Computed values

- CH2CO(ads) → CH2C(ads) + O(ads) on the Mo(321) surface: r2SCAN+rVV10//rev-vdW-DF2 (remark: the same calculation in rev-vdW-DF2 missed its lab check) activation barrier from the adsorbed reactant 0.38 eV, energy of the transition state relative to the gas-phase reactant -2.93 eV
- reaction Ru(C2H5)Cp(CO)2* → RuCp(CO)2* + C2H5* on Ru(10-15): r2SCAN+rVV10//rev-vdW-DF2 (remark: the same calculation in rev-vdW-DF2 missed its lab check) activation barrier from the adsorbed reactant 1.11 eV, energy of the transition state relative to the gas-phase reactant -2.91 eV